Calculated properties

DFT (r2SCAN) gives an O atom (bonded to 1 In, 1 Ga and 1 Zn; 3.99 Å from the defect) at interstitial H (charge -1; as H on metal; nearest metals Zn at 1.7 Å, In at 1.9 Å, Zn at 2.9 Å, Zn at 3.4 Å and Ga at 3.5 Å) in a-In–Ga–Zn–O with cation ratio In:Ga:Zn = 2:1:3 (remark: not checked against measurements; a learned potential made the glass; usually not the lowest form at this charge; includes a lasting rearrangement of the glass; without the cell's charged background, about 0.2 eV higher per unit of positive charge; with the core hole its sign may differ) an initial-state O 1s binding-energy shift (relative to its element's mean in the defect-free film) of 0.05 eV and an initial-state O 1s binding-energy shift (relative to the same atom without the defect) of -0.14 eV.

ωB97M-V/C-PCM//B3LYP-D4 predicts that the oxidative attack of HO2⁻ on the Si–Si bond of the Si(SiH3)F2–SiH3 cluster model of Si in water (2 further explicit waters, etchant at 1 mol/L, an alternative to the lowest path found, multistep oxidation) (remark: this method missed its lab check; rough, as a constrained structure stands in for a saddle) has a Gibbs energy barrier at 25 °C (largest rise from the reactants or any minimum reached first) of 35.6 kJ/mol.

a mean-field microkinetic model on RPBE//rev-vdW-DF2 (worse than guessing on published processes) predicts that thermal ALD of Mo2N on Mo/N-terminated β-Mo2N(001) from Mo(C6H6)2, then H2, then NH3 (doses: 10 Pa for 2 s then 100 Pa for 10 s then 100 Pa for 10 s, with 5 s purges) (remark: this model missed its lab check; the model lacks some of a nitride's states, so a lack of growth may be false; the model has no sink for the precursor's carbon, so any that stays limits growth; saturation is unsure, as dense layers rebuild the surface; no growth of Mo2N; that may be false, as this functional puts deposition too far uphill) has a net Mo growth per cycle (400 °C) of 0.00 atoms/nm² and a net N growth per cycle (400 °C) of 0.00 atoms/nm².

hybrid DFT (HSE06) predicts that a vacancy of Ge next to interstitial Li in diamond-cubic Ge [Fd-3m] (net spin 2 μB at charge -1 and 1 μB at charge -2) (remark: the spin is unsure; less sure for a partly filled level; depends on the cell's size; such values missed their lab check) has a relaxation energy (charge -1, from the geometry of charge -2) of 0.04 eV, a Huang Rhys factor (charge -1, from the geometry of charge -2) of 2.9, an effective phonon energy (charge -1, along the -1/-2 configuration coordinate) of 14 meV, a relaxation energy (charge -2, from the geometry of charge -1) of 0.05 eV, a Huang Rhys factor (charge -2, from the geometry of charge -1) of 3.3 and an effective phonon energy (charge -2, along the -1/-2 configuration coordinate) of 16 meV.

LAK on r²SCAN geometries predicts that a Ga atom (bonded to 4 O; 3.65 Å from the defect) at interstitial H (charge -1; as a hydroxyl; nearest metals Zn at 2.7 Å, Ga at 2.7 Å, Ga at 2.9 Å, In at 2.9 Å and Ga at 3.2 Å) in a-In–Ga–Zn–O with cation ratio In:Ga:Zn = 1:3:2 (remark: such values missed their lab check; a learned potential made the glass; metals trap two of the electrons, and in HSE06 such forms are almost never as stable as charge +1) has a quadrupole coupling C_Q of ⁷¹Ga of 19.7 MHz.

r²SCAN+rVV10 predicts that the reaction In-O + H2S → In-SH + H-O of one molecule with one In-O bond in InGaZnO4 with an amorphous structure (at one 2.19 Å bond picked as typical, with the attacked In bonded to 6 O, and the leaving O to 4 In at angles of 108°, 112° and 139° to the bond) (remark: a learned potential made the glass; other bonds change too) has a zero-point correction to the energy of the molecule beside the bond before it reacts (relative to the free gas and the empty glass) of 0.13 eV.

PBE0-D3(BJ)/SMD//B3LYP-D4 with 12 explicit outer waters predicts that the aqueous equilibrium [Bi(C6H4O2)(H2O)3]⁺ ⇌ [Bi(C6H4O2)(OH)(H2O)2] + H⁺ (ligand, in any protonation state: catecholate) (remark: the same calculation in ωB97M-V/SMD missed its lab check; the method's mean absolute error on like measurements is 2.2 log units) has a pKa at 25 °C of 2.7.

harmonic transition-state theory on optB88-vdW//rev-vdW-DF2 predicts that the reaction Rh(CH2CHCHCH2)(Cp)* → Rh(Cp)* + CH2CHCHCH2* on Rh(111) precovered with 7.6 CO per nm² (1.57 nm² cell) (remark: the same calculation in rev-vdW-DF2 missed its lab check on clean surfaces' barriers; an adsorbate's ring lies on the surface, and has nearly left its metal; a lower path may have been missed; DFT didn't follow the whole path; may be too fast, as any rise to the separated fragments isn't counted) has a log10 of the forward rate constant in s⁻¹ (200 °C) of 2.7, a log10 of the forward rate constant in s⁻¹ (300 °C) of 4.4 and a log10 of the forward rate constant in s⁻¹ (400 °C) of 5.7.

rev-vdW-DF2 predicts that SiH3SiHSiH3 adsorbed on Si-terminated CoSi2(111) precovered with 0.7 iPr-dad per nm² (1.49 nm² cell, iPr-dad: 1,4-diisopropyl-1,4-diazabutadiene) (remark: this method missed its lab check on clean surfaces; a pose with a barely broken bond is lower; an adsorbed state may be short-lived) has a formation energy (against SiH4(g) and H2(g)) of -1.26 eV.

hybrid DFT (HSE06) gives a complex of one oxygen vacancy and 2 additional fluorine atoms near the boundary between an amorphous Al2O3 film and bixbyite-phase In2O3(001) (0.0 Å into the bixbyite In2O3 from interface 1) (remark: one site in one model; not checked against measurements) a binding energy (positive if bound) relative to 2 separate atoms of interstitial F 7.2 Å into the bixbyite In2O3 (Fermi level at the VBM of bixbyite In2O3) of 5.88 eV and a binding energy (positive if bound) relative to 2 separate atoms of interstitial F 7.2 Å into the bixbyite In2O3 (Fermi level at mid-gap of bixbyite In2O3) of 5.88 eV.

DFT (r2SCAN) predicts that Re on W's site next to interstitial H in 2H-WSe2 [P63/mmc] (2H polytype, at the measured lattice, charge 0) has a Bader charge of Se (mean over 2 atoms 4.7 Å from the defect's centre) of -0.54 e.

LC-ωPBE-D3(BJ)/SMD//B3LYP-D4 gives the aqueous cleavage of the Si-As bond of SiH2(OH)-AsH2 (a cluster model of arsenic-doped silicon) by water (helped by NH3) (3 further explicit waters, etchant at 1 mol/L, associative path) (remark: this method missed its lab check) a Gibbs energy of the reactant complex relative to the separated reactants (25 °C) of 15.6 kJ/mol, a Gibbs energy of the first transition state relative to the separated reactants (Si-O forms and H transfer, 25 °C) of 46.6 kJ/mol, a Gibbs energy of the first intermediate relative to the separated reactants (adduct, 25 °C) of 38.3 kJ/mol, a Gibbs energy of the second transition state relative to the separated reactants (Si-As breaks, 25 °C) of 41.8 kJ/mol, a Gibbs energy of the second intermediate relative to the separated reactants (with the bond broken and a new group on the center, 25 °C) of 10.8 kJ/mol and a Gibbs energy of the third transition state relative to the separated reactants (H transfer, 25 °C) of 23.6 kJ/mol.